Computed values

## AlInSe₂ (space group C2/m), with the lattice vectors of InAlS₂
TPSS results
N(E) within ~0.2 eV of EF: 0.057 states/eV per atom

## Heusler AlCo₂Ti, under uniaxial strain of +2% in the [110] direction
PBEsol results
average volume per atom: 12.1 Å³ per atom

## SrBaICl₃ (space group R3m)
r2SCAN results
ΔEf: -2.70 eV atom⁻¹

## MnMo₂Ti (space group F4̄3m)
MS2 results
N(E) within ~0.2 eV of EF: 0.854 states/eV per atom
mean Fermi velocity ⟨vF⟩: 3.701 10⁵ m/s

## CaSrS₂ (space group R3̄m)
PBEsol results
remark: doubtful
lattice thermal conductivity at 300 K, averaged over x, y and z: 8.846 W/(m K)
phonon thermal conductivity along the c-axis at 300 K: 7.767 W/(m K)
orientation-averaged phonon thermal conductivity at 300 K for isotopically pure material: 9.064 W/(m K)

## rhombohedral CrLaO₃
PBE0 results
remark: not the ground state
net magnetic moment μ: 0.60 μ_B/atom

## Be₂LiNaP₂ (space group P3̄m1)
PBEsol results
average volume per atom: 15.3 Å³ per atom

## BiAuTe₂ (space group R3̄m)
HSE12 results
computed bandgap energy: 0.00 eV